Simulation summary

| crystal | symmetry | system | theory | remark | result | experiment |
|---|---|---|---|---|---|---|
| Gd2W4O15 | #14 | - | r²SCAN+U | - | G-modulus 28 GPa; elastic modulus (E) 71 GPa | - |
| tetragonal lead titanium oxide | - | - | r²SCAN+rVV10 | - | K0 90 GPa | bulk modulus 82.4 GPa (tetragonal perovskite, Birch-Murnaghan fit, K0' assumed 4.0, X-ray diffraction compression) |
| fergusonite samarium orthoniobate | - | - | r²SCAN+rVV10 | 4f moments left out | net magnetic moment μ 0.00 Bohr magnetons per atom | - |
| CaAg2Ga | #62 | (211)-oriented surface | r2SCAN meta-GGA | - | workfunction 3.72 eV | - |
| Fe2CoSn | #216 | Cl interstitial defect (Cl_{i}) | r2SCAN meta-GGA | - | relaxation volume Ω_rel of an interstitial chlorine atom 31.0 Å³; difference in total cell magnetic moment (with minus without one interstitial Cl atom) 3.55 μ_B | - |
| ScOsP | P-62m | - | r2SCAN meta-GGA | - | volume 14.9 A^3/atom | - |
| WPd4 | R-3m | - | r2SCAN meta-GGA | - | K0 209 GPa | - |
| CuAlCr4S8 | F-43m | - | r2SCAN meta-GGA | with most of the surface rearranged | equilibrium crystal shape (ECS) elongation 1; ECS flatness 1; percentage area of the main crystallographic form in the equilibrium habit 65 %; weighted surface energy of the Wulff shape 0.71 J/m²; formation energy ΔEf for a 5 nm crystallite -0.963 eV/atom; sphericity Ψ of the equilibrium particle shape 0.895 | - |
| Ta4V9 | #166 | (11-26)-oriented surface | r2SCAN meta-GGA | - | surface energy σ 2.72 J/m² | - |
| Ta3O2 | #123 | - | r2SCAN meta-GGA | - | formation energy from the elements -1.49 eV/atom | - |
| AgCd2AlO4 | #121 | (112)-oriented surface | r2SCAN meta-GGA | - | surface energy σ 1.02 J/m² | - |
| hafnium digermanide (HfGe2) | #63 | (131)-oriented surface | r²SCAN+rVV10 | - | workfunction 4.45 eV | - |